Formula & Case & Theory & Remark & Result \\
\hline
the intermediate in the aqueous cleavage of the Si-O bond of Si(OSiH3)2(CH3)-OSiH3 (a cluster model of a low-k organosilicate) by water (helped by F⁻) & 3 further explicit waters, etchant at 1 mol/L, associative path; at this point: adduct & ωB97M-V/SMD//B3LYP-D4 & - & Wiberg bond index (WBI) for the Si-O bond to the departing group 0.69; IAO charge on the central Si atom 1.77 e; intrinsic atomic orbital (IAO) charge of the departing oxygen -1.01 e \\
second transition state in the aqueous cleavage of the Si-O bond of SiF-O at a corner of the cage Si4O6, whose other corners bear H (a cluster model of SiO2) by OH⁻ & 3 further explicit waters, etchant at 1 mol/L, associative path; at this point: Si-O breaks & ωB97M-V/SMD//B3LYP-D4 & - & Wiberg bond index (WBI) for the Si-O bond to the departing group 0.26; IAO charge on the central Si atom 1.93 e; intrinsic atomic orbital (IAO) charge of the departing oxygen -1.02 e \\
aqueous Si(OH)3-OSO2OH & before any attack on the bond shown by the dash & ωB97M-V/SMD//B3LYP-D4 & - & Wiberg bond index (WBI) for the Si-O bond to the departing group 0.59; IAO charge on the central Si atom 1.98 e; intrinsic atomic orbital (IAO) charge of the departing oxygen -0.93 e; HOMO eigenvalue -11.837 eV; LUMO level (possibly a diffuse orbital) 0.480 eV \\
Si(OSiH$_3$)F$_2$-OSiH$_3$ cluster model of SiO$_2$ in the second intermediate state of silicon–oxygen bond scission by HF$_2$⁻ in water & 3 further explicit waters, etchant at 1 mol/L, associative path; at this point: adduct & ωB97M-V/SMD//B3LYP-D4 & - & Wiberg bond index (WBI) for the Si-O bond to the departing group 0.55; IAO charge on the central Si atom 1.97 e; intrinsic atomic orbital (IAO) charge of the departing oxygen -1.01 e \\
fourth transition state in the aqueous cleavage of the Si-O bond of SiF3-OSi(NH2)3 (a cluster model of silicon oxynitride) by acid hydrolysis with H3O⁺ & 3 further explicit waters, etchant at 1 mol/L, associative path; at this point: Si-O breaks & ωB97M-V/SMD//B3LYP-D4 & - & Wiberg bond index (WBI) for the Si-O bond to the departing group 0.24; IAO charge on the central Si atom 2.05 e; intrinsic atomic orbital (IAO) charge of the departing oxygen -0.87 e \\
first transition state in the aqueous cleavage of the Si-O bond of Si(OH)2F-OSi(OH)3 (a cluster model of SiO2) by water (helped by NH4⁺) & 3 further explicit waters, etchant at 1 mol/L, associative path; at this point: Si-O forms & ωB97M-V/SMD//B3LYP-D4 & - & Wiberg bond index (WBI) for the Si-O bond to the departing group 0.70; IAO charge on the central Si atom 1.97 e; intrinsic atomic orbital (IAO) charge of the departing oxygen -1.02 e; Wiberg index of the developing Si···O bond 0.22 \\
intermediate in the aqueous cleavage of the Si-O bond of Si(OPO(OH)2)(OSiH3)2-OSiH3 (a cluster model of SiO2) by F⁻ & 3 further explicit waters, etchant at 1 mol/L, associative path; at this point: adduct & ωB97M-V/SMD//B3LYP-D4 & - & Wiberg bond index (WBI) for the Si-O bond to the departing group 0.65; IAO charge on the central Si atom 1.89 e; intrinsic atomic orbital (IAO) charge of the departing oxygen -0.99 e; Si–F Wiberg index for the newly created bond 0.44 \\
second transition state for cleavage of the Si–O bond in the SiO$_2$ cluster model Si(OSiH$_3$)$_3$-OSiH$_3$ by HF$_2$⁻ in water & 3 further explicit waters, etchant at 1 mol/L, associative path; at this point: H transfer & ωB97M-V/SMD//B3LYP-D4 & the vibrations don't confirm a saddle & Wiberg bond index (WBI) for the Si-O bond to the departing group 0.43; IAO charge on the central Si atom 1.90 e; intrinsic atomic orbital (IAO) charge of the departing oxygen -0.90 e \\
the intermediate in the aqueous cleavage of the Si-O bond of SiH2(OSiH3)-OSiH3 (a cluster model of hydrogen silsesquioxane) by HF2⁻ & 3 further explicit waters, etchant at 1 mol/L, associative path; at this point: adduct & ωB97M-V/SMD//B3LYP-D4 & - & Wiberg bond index (WBI) for the Si-O bond to the departing group 0.53; IAO charge on the central Si atom 1.35 e; intrinsic atomic orbital (IAO) charge of the departing oxygen -1.02 e; Si–F Wiberg index for the newly created bond 0.40 \\
second transition state in the aqueous cleavage of the Si-O bond of Si(OH)2(O⁻)-OSiH3 (a cluster model of SiO2 in an alkali) by F⁻ & 3 further explicit waters, etchant at 1 mol/L, associative path; at this point: Si-O breaks & ωB97M-V/SMD//B3LYP-D4 & continuum solvation is poor at so high a charge & Wiberg bond index (WBI) for the Si-O bond to the departing group 0.24; IAO charge on the central Si atom 1.87 e; intrinsic atomic orbital (IAO) charge of the departing oxygen -1.05 e \\
intermediate in the aqueous cleavage of the Si-O bond of SiH2(OH)-OSiH3 (a cluster model of hydrogen silsesquioxane) by F⁻ & 3 further explicit waters, etchant at 1 mol/L, associative path; at this point: adduct & ωB97M-V/SMD//B3LYP-D4 & - & Wiberg bond index (WBI) for the Si-O bond to the departing group 0.51; IAO charge on the central Si atom 1.40 e; intrinsic atomic orbital (IAO) charge of the departing oxygen -1.02 e; Si–F Wiberg index for the newly created bond 0.44 \\
the intermediate in the aqueous cleavage of the Si-O bond of Si(OSiH3)2(CH3)-OSiH3 (a cluster model of a low-k organosilicate) by acid hydrolysis with H3O⁺ & 3 further explicit waters, etchant at 1 mol/L, associative path; at this point: adduct & ωB97M-V/SMD//B3LYP-D4 & - & Wiberg bond index (WBI) for the Si-O bond to the departing group 0.27; IAO charge on the central Si atom 1.79 e; intrinsic atomic orbital (IAO) charge of the departing oxygen -0.85 e \\
third transition state in the aqueous cleavage of the Si-O bond of Si(OSiH3)2(NH2)-OSiH3 (a cluster model of silicon oxynitride) by water (helped by H3PO4) & 3 further explicit waters, etchant at 1 mol/L, associative path; at this point: Si-O breaks and H transfer & ωB97M-V/SMD//B3LYP-D4 & - & Wiberg bond index (WBI) for the Si-O bond to the departing group 0.19; IAO charge on the central Si atom 1.90 e; intrinsic atomic orbital (IAO) charge of the departing oxygen -0.88 e \\
the first transition state in the aqueous cleavage of the Si-O bond of Si(OH)3-OSi(OH)3 (a cluster model of SiO2) by H2PO4⁻ & 3 further explicit waters, etchant at 1 mol/L, associative path; at this point: Si-O forms & ωB97M-V/SMD//B3LYP-D4 & - & Wiberg bond index (WBI) for the Si-O bond to the departing group 0.69; IAO charge on the central Si atom 1.91 e; intrinsic atomic orbital (IAO) charge of the departing oxygen -1.02 e; Wiberg index of the developing Si···O bond 0.25 \\
second intermediate in the aqueous cleavage of the Si-O bond of SiF3-OB(OH)3⁻ (a cluster model of borosilicate glass) by water & 3 further explicit waters, in pure water, associative path; at this point: adduct & ωB97M-V/SMD//B3LYP-D4 & - & Wiberg bond index (WBI) for the Si-O bond to the departing group 0.70; IAO charge on the central Si atom 1.99 e; intrinsic atomic orbital (IAO) charge of the departing oxygen -0.89 e \\
second transition state in the aqueous cleavage of the Si-O bond of SiF2-O in the ring SiF2O(SiH2O) (a cluster model of strained SiO2) by water & 3 further explicit waters, in pure water, associative path; at this point: H transfer & ωB97M-V/SMD//B3LYP-D4 & - & Wiberg bond index (WBI) for the Si-O bond to the departing group 0.51; IAO charge on the central Si atom 1.97 e; intrinsic atomic orbital (IAO) charge of the departing oxygen -1.04 e \\